DFT results

RPBE//rev-vdW-DF2 predicts that NO adsorbed on Al-terminated Al3Ti(110) (remark: the same calculation in rev-vdW-DF2 missed its lab check on binding energies) has a harmonic free energy of adsorption at 10 Pa and 200 °C of -0.76 eV, a harmonic free energy of adsorption at 10 Pa and 300 °C of -0.50 eV and a harmonic free energy of adsorption at 10 Pa and 400 °C of -0.24 eV.
rev-vdW-DF2 predicts that SiF3I* on TiSi2(131) (C54 phase, Si/Ti termination, cell with a < b < c) (remark: this method missed its lab check on binding energies) has a harmonic free energy of adsorption at 10 Pa and 200 °C of 0.36 eV, a harmonic free energy of adsorption at 10 Pa and 300 °C of 0.60 eV and a harmonic free energy of adsorption at 10 Pa and 400 °C of 0.84 eV.
rev-vdW-DF2 gives adsorbed AlCl on W(110) (remark: this method missed its lab check on binding energies) a harmonic free energy of adsorption at 10 Pa and 200 °C of -1.66 eV, a harmonic free energy of adsorption at 10 Pa and 300 °C of -1.43 eV and a harmonic free energy of adsorption at 10 Pa and 400 °C of -1.20 eV.
RPBE//rev-vdW-DF2 predicts that Al(CH3CH(CH2)CH3)I2 adsorbed on Al-terminated Al3Ta(110) (remark: the same calculation in rev-vdW-DF2 missed its lab check on binding energies) has a harmonic free energy of adsorption at 10 Pa and 200 °C of 0.49 eV, a harmonic free energy of adsorption at 10 Pa and 300 °C of 0.78 eV and a harmonic free energy of adsorption at 10 Pa and 400 °C of 1.07 eV.
rev-vdW-DF2 gives adsorbed CHCCCH on Ru(10-15) (remark: this method missed its lab check on binding energies) a harmonic free energy of adsorption at 10 Pa and 200 °C of -3.64 eV, a harmonic free energy of adsorption at 10 Pa and 300 °C of -3.36 eV and a harmonic free energy of adsorption at 10 Pa and 400 °C of -3.08 eV.
rev-vdW-DF2 predicts that CH3C(CH2)OH adsorbed on Rh(211) (remark: this method missed its lab check on binding energies) has a harmonic free energy of adsorption at 10 Pa and 200 °C of -0.47 eV, a harmonic free energy of adsorption at 10 Pa and 300 °C of -0.21 eV and a harmonic free energy of adsorption at 10 Pa and 400 °C of 0.06 eV.
RPBE//rev-vdW-DF2 predicts that C2H4* on Si/Ti-terminated Ti5Si3(0001) (remark: the same calculation in rev-vdW-DF2 missed its lab check on binding energies; its magnetic state may differ from rev-vdW-DF2's; the program warned about an electronic state) has a harmonic free energy of adsorption at 10 Pa and 200 °C of 0.15 eV, a harmonic free energy of adsorption at 10 Pa and 300 °C of 0.41 eV and a harmonic free energy of adsorption at 10 Pa and 400 °C of 0.66 eV.
rev-vdW-DF2 predicts that AlH2(N(CH3)2) adsorbed on Al-terminated γ-TiAl(110) (remark: this method missed its lab check on binding energies) has a harmonic free energy of adsorption at 10 Pa and 200 °C of -0.87 eV, a harmonic free energy of adsorption at 10 Pa and 300 °C of -0.59 eV and a harmonic free energy of adsorption at 10 Pa and 400 °C of -0.32 eV.
rev-vdW-DF2 gives SiCl3CH3 adsorbed on Ni-terminated δ-Ni2Si(100) (axes b < a < c) (remark: this method missed its lab check on binding energies) a harmonic free energy of adsorption at 10 Pa and 200 °C of 0.22 eV, a harmonic free energy of adsorption at 10 Pa and 300 °C of 0.47 eV and a harmonic free energy of adsorption at 10 Pa and 400 °C of 0.72 eV.
optB88-vdW//rev-vdW-DF2 predicts that SiF3CH3* on Si-terminated NbSi2(10-12) (remark: the same calculation in rev-vdW-DF2 missed its lab check on binding energies) has a harmonic free energy of adsorption at 10 Pa and 200 °C of 0.73 eV, a harmonic free energy of adsorption at 10 Pa and 300 °C of 0.95 eV and a harmonic free energy of adsorption at 10 Pa and 400 °C of 1.17 eV.
optB88-vdW//rev-vdW-DF2 predicts that atomic Br adsorbed on N/Ti-terminated TiN(100) (remark: the same calculation in rev-vdW-DF2 missed its lab check on binding energies) has a harmonic free energy of adsorption at 10 Pa and 200 °C of -2.58 eV, a harmonic free energy of adsorption at 10 Pa and 300 °C of -2.39 eV and a harmonic free energy of adsorption at 10 Pa and 400 °C of -2.19 eV.
optB88-vdW//rev-vdW-DF2 predicts that H2 adsorbate on the silicon-terminated (112) face of tetragonal-phase MoSi2 (remark: the same calculation in rev-vdW-DF2 missed its lab check on binding energies) has a harmonic free energy of adsorption at 10 Pa and 200 °C of 0.62 eV, a harmonic free energy of adsorption at 10 Pa and 300 °C of 0.75 eV and a harmonic free energy of adsorption at 10 Pa and 400 °C of 0.88 eV.
r2SCAN+rVV10//rev-vdW-DF2 predicts that Ni/Si-terminated NiSi(111) with adsorbed cyclo-CH(SiH3)CHCHCHCH (remark: the same calculation in rev-vdW-DF2 missed its lab check on binding energies) has a harmonic free energy of adsorption at 10 Pa and 200 °C of -0.62 eV, a harmonic free energy of adsorption at 10 Pa and 300 °C of -0.32 eV and a harmonic free energy of adsorption at 10 Pa and 400 °C of -0.01 eV.
optB88-vdW//rev-vdW-DF2 predicts that adsorbed N2O on Ir(111) (remark: the same calculation in rev-vdW-DF2 missed its lab check on binding energies) has a harmonic free energy of adsorption at 10 Pa and 200 °C of 0.57 eV, a harmonic free energy of adsorption at 10 Pa and 300 °C of 0.81 eV and a harmonic free energy of adsorption at 10 Pa and 400 °C of 1.05 eV.
optB88-vdW//rev-vdW-DF2 gives CH3F adsorbed on Si-terminated PtSi(011) (axes b < a < c) (remark: the same calculation in rev-vdW-DF2 missed its lab check on binding energies) a harmonic free energy of adsorption at 10 Pa and 200 °C of 0.70 eV, a harmonic free energy of adsorption at 10 Pa and 300 °C of 0.88 eV and a harmonic free energy of adsorption at 10 Pa and 400 °C of 1.06 eV.
r2SCAN+rVV10//rev-vdW-DF2 gives RhCl(PF3)2* on Al/Rh-terminated RhAl(110) (remark: the same calculation in rev-vdW-DF2 missed its lab check on binding energies; some starts fell apart, so it may be short-lived) a harmonic free energy of adsorption at 10 Pa and 200 °C of -1.96 eV, a harmonic free energy of adsorption at 10 Pa and 300 °C of -1.69 eV and a harmonic free energy of adsorption at 10 Pa and 400 °C of -1.41 eV.